Computed values

r²SCAN+rVV10 run on half-Heusler YNiBi [F-43m] finished: mass density = 8.95 g cm⁻³, decomposition energy (negative if stable) = -6 meV atom⁻¹, cohesive energy = 4.70 eV/atom
r²SCAN run on Sr₂Ti₃O₈ [C2/m] finished: mass density = 4.84 g cm⁻³, decomposition energy (negative if stable) = 28 meV atom⁻¹, cohesive energy = 6.50 eV/atom
r²SCAN run on VWNi6 [P4/mmm] finished: mass density = 10.86 g cm⁻³, decomposition energy (negative if stable) = 11 meV atom⁻¹, cohesive energy = 5.19 eV/atom, N(EF) = 0.54 per eV per atom
r²SCAN run on Ca2UO5 [P21/c] finished: mass density = 5.67 g cm⁻³, decomposition energy (negative if stable) = 26 meV atom⁻¹, cohesive energy = 6.40 eV/atom; vs measured: density = 5.55 g/cm³ (294.65 K)
r²SCAN+U run on CaFe₃Si₄O₁₂ [P2₁] finished: mass density = 3.80 g cm⁻³, decomposition energy (negative if stable) = 7 meV atom⁻¹
r²SCAN+rVV10 run on ZrMoN2 [P63/mmc] finished: mass density = 8.25 g cm⁻³, decomposition energy (negative if stable) = 341 meV atom⁻¹, cohesive energy = 6.41 eV/atom, N(EF) = 0.27 per eV per atom
r²SCAN run on Gd₃InN [Pm3̄m] finished: mass density = 8.60 g cm⁻³, decomposition energy (negative if stable) = -76 meV atom⁻¹, cohesive energy = 4.93 eV/atom, N(EF) = 0.31 per eV per atom
r²SCAN+rVV10 run on AgIn₂PSe₂ [I4̄m2] finished: mass density = 5.42 g cm⁻³, decomposition energy (negative if stable) = 16 meV atom⁻¹, cohesive energy = 3.34 eV/atom
r²SCAN run on Sc₂GeO₅ [C2/c] finished: mass density = 4.04 g cm⁻³, decomposition energy (negative if stable) = 44 meV atom⁻¹, cohesive energy = 6.34 eV/atom
r²SCAN+U run on CuFeO₃ [C2/m] finished: mass density = 4.93 g cm⁻³, decomposition energy (negative if stable) = 171 meV atom⁻¹
r²SCAN+U run on HgNiF₆ [R3̄] finished: mass density = 6.16 g cm⁻³, decomposition energy (negative if stable) = -39 meV atom⁻¹
r²SCAN+rVV10 run on CuZn₂AlS₄ [I4̄2m] finished: mass density = 3.87 g cm⁻³, decomposition energy (negative if stable) = 1 meV atom⁻¹, cohesive energy = 3.91 eV/atom